{"compound": "gas-phase reaction WCl5I → WCl5 + I", "method": "a collision-limit estimate on CCSD(T)//PBE0-D3(BJ)", "remark": "not checked against measurements; spin-orbit coupling is treated only roughly", "log10 of an upper bound on the high-pressure rate constant in s⁻¹ (200 °C)": 9.9, "log10 of an upper bound on the high-pressure rate constant in s⁻¹ (300 °C)": 11.1, "log10 of an upper bound on the high-pressure rate constant in s⁻¹ (400 °C)": 11.9}
{"compound": "gas-phase reaction TaEt3 → TaEt2 + Et", "method": "a collision-limit estimate on CCSD(T)//PBE0-D3(BJ)", "remark": "not checked against measurements; a ground state's spin is unsure", "log10 of an upper bound on the high-pressure rate constant in s⁻¹ (200 °C)": -10.7, "log10 of an upper bound on the high-pressure rate constant in s⁻¹ (300 °C)": -5.4, "log10 of an upper bound on the high-pressure rate constant in s⁻¹ (400 °C)": -1.7}
{"compound": "gas-phase reaction LaCp3(PMe3) → LaCp3 + PMe3", "method": "a collision-limit estimate on ωB97M(2)//PBE0-D3(BJ)", "remark": "not checked against measurements", "log10 of an upper bound on the high-pressure rate constant in s⁻¹ (200 °C)": 8.8, "log10 of an upper bound on the high-pressure rate constant in s⁻¹ (300 °C)": 10.5, "log10 of an upper bound on the high-pressure rate constant in s⁻¹ (400 °C)": 11.8}
{"compound": "gas-phase reaction Sb(OH) → Sb + OH", "method": "a collision-limit estimate on r²SCAN-D4//PBE0-D3(BJ)", "remark": "not checked against measurements", "log10 of an upper bound on the high-pressure rate constant in s⁻¹ (200 °C)": -17.8, "log10 of an upper bound on the high-pressure rate constant in s⁻¹ (300 °C)": -12.0, "log10 of an upper bound on the high-pressure rate constant in s⁻¹ (400 °C)": -8.0}